{"formula": "SnTe2Zn", "sg": "R3m", "case": "pressurized to 1 GPa", "xc": "r²SCAN+rVV10", "remark": "without LO-TO splitting", "highest zone-center phonon [cm⁻¹]": 206}
{"formula": "BaCuMg", "sg": "P4/nmm", "case": "lattice fixed to that of BaMgAu", "xc": "HISS", "remark": "doubtful: it relaxed to a cell whose proportions differ from the given one's by over 8%; without LO-TO splitting", "highest zone-center phonon [cm⁻¹]": 208}
{"formula": "Cr2Zn", "sg": "I4/mmm", "case": "lattice fixed to that of Cr2Al", "xc": "r2SCAN", "remark": "without LO-TO splitting", "highest zone-center phonon [cm⁻¹]": 308}
{"formula": "Al2CoCuNi", "sg": "P3m1", "xc": "HSE06", "remark": "without LO-TO splitting", "highest zone-center phonon [cm⁻¹]": 391}
{"formula": "Cs2F4Sr", "sg": "I4/mmm", "case": "ε_biax = +1% in the (001) plane", "xc": "PET-OMAD-S+D3(BJ) (machine-learned potential)", "remark": "without LO-TO splitting", "highest zone-center phonon [cm⁻¹]": 363}
{"formula": "Hf2InZr", "sg": "P4/mmm", "xc": "r2SCAN", "remark": "without LO-TO splitting", "highest zone-center phonon [cm⁻¹]": 170}
{"formula": "BeGeNa2SSe3", "sg": "P1", "case": "ε_biax = -0.75% in the (001) plane", "xc": "r2SCAN", "remark": "without LO-TO splitting", "highest zone-center phonon [cm⁻¹]": 529}
{"formula": "Cu2NiSc3", "sg": "Cmmm", "case": "ε_biax = +3% in the (001) plane", "xc": "r2SCAN", "remark": "without LO-TO splitting", "highest zone-center phonon [cm⁻¹]": 223}